PBEsol run on La5Pb3 (space group No. 193) finished: near-Fermi-level density of states (DOS, window half-width ≈ 0.4 eV) = 1.073 states/eV per atom
rev-vdW-DF2 run on TiCrTe4 (space group C2/m), sheet, 2 layers finished: near-Fermi-level density of states (DOS, window half-width ≈ 0.2 eV) = 0.411 states/eV per atom, maximum site-projected spin moment = 2.645 μ_B
LDA run on InS (space group P63/mmc), Pb substituting for In, 1 in 16 (remark: doubtful: the moment doesn't fit the electron count, so bands are partly filled on this k-mesh) finished: calculated energy separation between the highest filled and lowest empty states = 0.000 eV
GLLB-SC run on GeC (germanium carbide) (space group No. 194), two-dimensional structure, layer number N = 1 finished: calculated E_g^dir = 3.828 eV
PET-MAD-S 1.6 (machine-learned potential) run on bcc indium (001), slab thickness = 5.7 Å finished: E_surf = 0.47 J/m² [expt.: In (I4/mmm): mean surface energy 0.63 J/m² (generally measured just below melting point)]
PBEsol run on HfMoN2 (space group No. 187), Zr_{Hf} center, 25% Zr-doped finished: near-Fermi-level density of states (DOS, window half-width ≈ 0.4 eV) = 0.292 states/eV per atom
PET-OMAD-S (machine-learned potential) run on Ta5NbC6 (space group No. 47) finished: compression modulus = 302 GPa
HSE06@PBE run on ordered GeS0.5Te0.5 (010) (space group No. 8), slab thickness = 9.9 Å finished: ionization potential (IP) = 4.91 eV